Computed values

| formula | case | functional | remark | electron affinity from the bulk CBM, averaged over both surfaces [eV] |
|---|---|---|---|---|
| (110) slab in vacuum with 6 cation layers cleaved from bulk α-PbO2-type TiO2 (space group Pbcn) | indexed with a = 4.5 Å, b = 5.5 Å, c = 4.9 Å, no adsorbates | r2SCAN+rVV10 | not checked against measurements; the k-mesh can miss a band edge | 4.46 |
| slab model of the orthorhombic Pca21 ZrO2 (110) surface (free-standing, 8 cation layers) | polar axis along c, 3 HCl adsorbed on each surface per 37 Å² cell | r2SCAN+rVV10 | not checked against measurements; sensitive to the arrangement of H; the k-mesh can miss a band edge | 4.28 |